Calculated properties

Cu (Fm-3m), free-standing 1.24 nm thick (111) film, 6 atomic layers, with 9 N atoms/nm² adsorbed in an ordered layer on the top face | DFT-r2SCAN (remark: not checked against measurements; the adsorbed layer is unstable against desorbing as molecules) | nitrogen adsorption energy ΔE$_{ads}$ per adatom (referenced to ½ N$_2$, negative if favorable, without zero-point correction) 1.93 eV
an isolated pair of neutral Ti and Y atoms, lowest electronic state found, head-on collision, by centre-of-mass energy | scalar-relativistic MP2 (remark: not checked against measurements) | distance of closest approach r$_0$ at E = 100 eV 1.044 angstrom | distance of closest approach r$_0$ at E = 300 eV 0.809 angstrom | distance of closest approach r$_0$ at E = 1000 eV 0.570 angstrom | distance of closest approach r$_0$ at E = 3000 eV 0.3914 angstrom
amorphous InGaZnO$_4$ with a low mass density of 5.24 g cm⁻³, Zn atom (neighbours O at 1.89, 1.92, 2.00 and 2.01 Å; nearest metal Ga at 2.73 Å; 2.33 Å from the defect) at interstitial H (charge 0; as H on metal; nearest metals Zn at 1.7 Å, Zn at 2.3 Å, Zn at 2.9 Å, Ga at 3.1 Å and In at 3.4 Å) | HSE06 on r2SCAN geometries (remark: a learned potential made the glass; this form is never the stable one in HSE06) | s-orbital spin population in the atom's PAW sphere -0.003 electrons | p spin population ρ$_p$ inside the atom's PAW sphere -0.003 electrons | net spin of d character in the atom's projector augmented-wave sphere 0.005 electrons
2H-MoTe2 (P63/mmc) with Ta on 3.12% of the Mo sites (4.1×10²⁰ cm⁻³), bulk layered crystal, periodic array of neutral dopants, at the undoped r2SCAN+rVV10 lattice, no spin-orbit coupling | r2SCAN on r2SCAN+rVV10 geometries (remark: the same calculation in HSE06 missed its lab check; the sampled k-points may miss some valleys) | m*$_{opt}$ (undoped host + jellium, same hole concentration) 1.33 m₀ | unscreened Drude plasma frequency of the pure host with equivalent jellium-compensated hole doping 0.647 eV
fluorinated rutile SnO2(110), with 4.7 terminal F and 4.7 bridging F per nm², after adsorbing 6.2 HF per nm², removal of one surface atom as H2O(g), 1.29 nm² cell | rev-vdW-DF2//r2SCAN+rVV10 (remark: not checked against measurements; a rebuilt layer, which a real surface needn't reach; an upper bound; sensitive to the slab's thickness) | lowest-energy removal cost among the sites examined, any ligands taken off the surface 1.47 eV
a-Al$_2$O$_3$, reaction Al-O + H2O → Al-OH + H-O of one molecule with one Al-O bond, scission of a representative 1.78 Å bond, with 5 O around the attacked aluminum and 3 Al around the leaving oxygen, whose other bonds lie 129° and 136° from it | r2SCAN+rVV10 (remark: barely checked against measurements; a learned potential made the glass; other bonds change too; probably about 0.2 eV too low, to judge by coupled cluster on molecules; the search is unsure in glasses with a metal; includes the molecule's move from another atom, where it may react more easily; the attacked bond doesn't fully break; a higher saddle may lie on the way) | barrier to reaction from the molecule's energetically most favourable state beside the bond 1.51 eV
parallel-stacked PtSe$_2$ (top)/HfSe$_2$ (bottom) bilayer in the AbC AbC configuration, bottom-up stacking notation, uppercase anions, strained into a commensurate 1×1 cell | optB86b-vdW (remark: not checked against measurements) | potential step ΔV (upper minus lower vacuum) -71.9 mV | rigid-layer shear (C) mode frequency 17.5 cm-1 | LB mode frequency (rigid-layer approximation) 26.7 cm-1
Pbcn-phase HfO$_2$ with Mg substituting 3.12% of the cations, compensated by O vacancies at 1.56% of O sites, epitaxially strained to the (001) plane of the polar phase at -1% biaxial strain, in its own lowest-energy orientation, single Hf$_{31}$MgO$_{63}$ SQS | HSE06 on r2SCAN+rVV10 geometries (remark: not checked against measurements) | HOMO energy relative to the polar Pca2_1 film, anion-aligned -0.34 eV | anion-aligned conduction band edge, with the polar Pca21 film's conduction band edge as zero -0.15 eV
NiHCl adsorbed on Al/Ni-terminated NiAl(110) | rev-vdW-DF2 | net atoms-in-molecules (AIM) charge of the adsorbate -1.14 e | work function change upon adsorption at one adsorbate per 0.94 nm² 0.20 eV | top harmonic vibrational frequency of the adsorbed species 1383 cm-1
H-Si(110) surface with each top Si atom singly terminated, etch step (*Si)(*SiH)2SiH + HF(g) + HF(g) → (*Si)(*SiH)2SiF + HF(g) + H2(g) (HF replacing H, with a second HF as the proton's relay), 1.25 nm² surface cell | HSE06-D3(BJ)//r2SCAN+rVV10 with a ωB97M-V cluster correction (remark: r2SCAN+rVV10 missed its lab check on barriers) | energy barrier from the adsorbed reactants to the transition state 1.52 eV | TS energy relative to isolated reactants 1.09 eV | reverse barrier from the adsorbed products 2.34 eV
interstitial H in amorphous In-Ga-Zn oxide (In:Ga:Zn = 2:3:1) | r2SCAN + transition-state theory (remark: a learned potential made the glass; the activation energy is too high, to judge by measurements) | SD over samples of the activation energy for defect diffusion (charge +1, 100–400 °C) 0.20 eV
electron-induced dipolar dissociation of gaseous TaOCl into Cl⁻ and TaO⁺ | PBE0-D3(BJ)//ωB97X-D3(BJ) (remark: not checked against measurements; a ground state's spin is unsure; lacks the spin-orbit correction) | 0 K thermochemical threshold energy 8.85 eV
free-standing (010) slab of monoclinic (P21/c) ZrO$_2$ with 6 cation layers, each surface carrying 4 added H$_2$O per 27 Å² | r2SCAN+rVV10 (remark: not checked against measurements) | mean QTAIM charge of the cations in cation plane 1 from the surface (top and bottom averaged) 2.70 e | mean QTAIM charge of the cations in cation plane 2 from the surface (top and bottom averaged) 2.67 e | mean QTAIM charge of the cations in cation plane 3 from the surface (top and bottom averaged) 2.67 e
diamond-cubic Ge (Fd-3m), B on Ge's site next to Sn on Ge's site, at the measured lattice, charge -1, atom: Sn with 1 B at 2.30 Å and 3 Ge at 2.61 Å, part of the defect | PBEsol ΔSCF on r2SCAN geometries (remark: such values missed their lab check, which had only other elements; one k-point can split like atoms by about 0.3 eV) | Sn 3d core-level shift with respect to Sn_Ge in the 0 charge state -0.26 eV
α-cristobalite SiO2(101) with 4.9 F per nm², etch step (*O)3SiF + FNO(g) → (*O)2SiF2 + *ONO (FNO breaking the Si-O back bond), 1.63 nm² cell | rev-vdW-DF2//r2SCAN+rVV10 (remark: r2SCAN+rVV10 missed its lab check on barriers; a lower path may exist) | energy barrier from the adsorbed reactants to the transition state 0.67 eV | TS energy relative to isolated reactants 0.45 eV | reverse barrier 0.04 eV | overall energy barrier (largest rise from any state to a later one) 0.67 eV
isolated C⁰–Al⁰ atom pair, b = 0 trajectory on the lowest electronic state found, as a function of relative translational energy | scalar-relativistic PBE0 (remark: not checked against measurements) | distance of closest approach r$_0$ at E = 1000 eV 0.2804 angstrom | distance of closest approach r$_0$ at E = 3000 eV 0.1537 angstrom
platinum silicide PtSi (#62), $\mathrm{P_{Si}}$ | LAK + defect scattering theory (remark: not checked against measurements; the crystal distorts easily, so it may depend on the cell) | isotropic average of the dilute-limit defect resistivity per at.% 8.02 μΩ cm per at.%
amorphous Si$_3$N$_4$ surface with 4.3 NH$_2$ nm⁻² and 4.3 NH nm⁻², reaction N-H* + HfCp(NMe2)3 → N-Hf(C5H5)(NMe2)2* + HNMe2 (HfCp(NMe2)3 = (cyclopentadienyl)tris(dimethylamido)hafnium) at a full inhibitor layer of butylamine (bound by BuNH2 → C4H11N*; 1.7 per nm²), less one molecule per cell,, 1.16 nm² supercell | r2SCAN+rVV10 (remark: not checked against measurements; a spectator ligand has slipped on or left its metal; its edge-sharing tetrahedra may be unusually reactive; one patch of a glass that a learned potential made; the slab has a lower form) | reaction energy before product desorption, relative to the separated reactants -0.91 eV
palladium silicide PdSi (#62), Si_Pd–V_Pd defect complex | RPBE + transition-state theory with r2SCAN vibrations (remark: the same calculation in r2SCAN missed its lab check on diffusion in compounds; a lower path may exist) | log10 of the defect diffusion coefficient along the b axis in cm²/s at 300 °C -13.6
(31$\bar{4}$2) twin boundary of TaN in its WC-type structure | DFT-PBEsol (remark: not checked against measurements; a lower structure may exist; may not be converged; the cut leaves faces that lie above the crystal's plain ones) | W$_{sep}$ (work of separation) 4.06 J/m2
the aqueous conversion of [Zn(C7H6N2)(H2O)5]²⁺ (octahedral, singlet, ligand bound by 1 ring N, protonated at ring N) to [Zn(C7H6N2)(H2O)4]²⁺ (trigonal bipyramidal, singlet, ligand bound by 1 ring N, protonated at ring N), balanced by liquid water; ligand, in any protonation state: benzimidazole | ωB97M-V/SMD//B3LYP-D4 with no outer waters (remark: not checked against measurements) | change in standard Gibbs free energy at 25 °C 7.7 kJ mol⁻¹
zinc oxide ZnO, ($\mathrm{F_{O}}$–$\mathrm{Vac_{Zn}}$) defect complex, charge +1, spin 1, about Cs symmetry, nucleus: Zn with 4 O at 1.94 to 2.00 Å, 2.0 Å from the atom with the most spin, mean of 2 alike | DFT-HSE06 (remark: the isotropic part lacks core polarization) | ⁶⁷Zn principal hyperfine coupling constant (smallest in magnitude) -8.11 MHz | principal component of A(⁶⁷Zn) with the second-largest absolute value -8.83 MHz | zinc-67 hyperfine interaction along the principal axis of strongest coupling -11.1 MHz
fifth transition state in the aqueous cleavage of the Si-O bond of SiF3-OB(OH)2 (a cluster model of borosilicate glass) by H3PO4, 3 further explicit waters, etchant at 1 mol/L, associative path; at this point: Si-O breaks and H transfer | ωB97M-V/SMD//B3LYP-D4 | Si(central)–O(leaving) Wiberg index 0.09 | net atomic charge of the silicon centre from intrinsic atomic orbitals 1.99 e | net atomic charge of the leaving O from IAO population analysis -0.71 e
first transition state in the aqueous oxidation of the Si-H bond of Si(SiH3)2(OH)-H (a cluster model of silicon) by peracetic acid, 3 further explicit waters, etchant at 1 mol/L, multistep oxidation; at this point: Si-O forms | B3LYP-D4/C-PCM | Si–H distance to the leaving group 1.517 angstrom | unsigned wavenumber of the imaginary mode 76 cm-1 | bond-forming Si–O distance 2.321 angstrom | bond angle between the attacking and departing groups 169 degrees
gas-phase dissociation ZnMe2(PH3) → ZnMe(PH3) + CH3 | r2SCAN-D4//ωB97X-D3(BJ) (remark: not checked against measurements) | BDE at 0 K 2.88 eV
gaseous [MoMe5]2 | ωB97M-V//PBE0-D3(BJ) (remark: spin-contaminated; a ground state's spin is unsure) | ground-state spin multiplicity 1
an adlayer of NH2 on Si-terminated tetragonal WSi2(112), 1.24 nm² cell | rev-vdW-DF2 (remark: the surface itself rearranges) | φ (coverage 4.8 nm⁻²) 3.34 eV | adsorbate Bader charge, averaged over the adlayer, at 4.8 adsorbates/nm² -0.75 e | φ (coverage 6.4 nm⁻²) 3.06 eV | adsorbate Bader charge, averaged over the adlayer, at 6.4 adsorbates/nm² -0.75 e | φ (coverage 7.2 nm⁻²) 2.94 eV | adsorbate Bader charge, averaged over the adlayer, at 7.2 adsorbates/nm² -0.76 e
Pca2₁ ZrO$_2$ with Ba on 3.12% and Nb on 6.25% of the cation sites, cell and ions relaxed to zero stress, single Zr$_{29}$Nb$_2$BaO$_{64}$ SQS cell | r2SCAN+rVV10 | average transverse effective charge Z*$_T$ of Nb 6.28 e | average transverse effective charge Z*$_T$ of Zr 5.40 e | average transverse effective charge Z*$_T$ of Ba 2.92 e | average transverse effective charge Z*$_T$ of O -2.69 e
pyridine adsorbed on fluorinated rutile TiO2(110), with 5.2 terminal F and 5.2 bridging F per nm², not dissociated, surface concentration 0.87E14 cm-2 | rev-vdW-DF2//r2SCAN+rVV10 (remark: not checked against measurements; depends on the slab's thickness; the surface is metastable, as it has a lower form) | adsorption energy (negative if bound) -0.62 eV
amorphous In-Ga-Zn oxide (In:Ga:Zn = 10:1:1), O atom (bonded to 4 In; 3.03 Å from the defect) at an O vacancy holding one H (charge -1; as H on metal; the missing O was bonded to 3 In; nearest metals Ga at 1.6 Å, In at 2.1 Å, In at 2.1 Å, In at 2.2 Å and In at 3.9 Å) | LAK on r2SCAN geometries (remark: such values missed their lab check; a learned potential made the glass; it may ionize in a larger cell; metals trap two of the electrons, and in HSE06 such forms are almost never as stable as charge +1) | ¹⁷O C_Q 2.65 MHz
6.25 cat.% Y-doped tetragonal HfO$_2$ (P42/nmc) with 1.56% compensating plus 3.12% uncompensated vacancies on the O sites, cell and ions relaxed to zero stress, single Hf$_{30}$Y$_2$O$_{61}$ SQS cell | DFT (LDA) (remark: not checked against measurements) | smallest pseudocubic lattice constant 5.018 angstrom | pseudocubic lattice parameter b$_{pc}$, with a$_{pc}$ ≤ b$_{pc}$ ≤ c$_{pc}$ 5.020 angstrom | maximum pseudocubic lattice parameter 5.083 angstrom
the reaction 3 Rh(acac)3(g) + 4 SiH4(g) → Rh3Si4(s) + 9 CH3CCH(g) + 63/8 CH2CO(g) + 9/4 CO2(g) + 8 H2(g) + 45/8 H2O(g), acac: acetylacetonate | ωB97M-V with measured sublimation enthalpies and rev-vdW-DF2's formation energy of the solid (remark: this method missed its lab check) | heat of reaction at 298 K (ΔH) 17.83 eV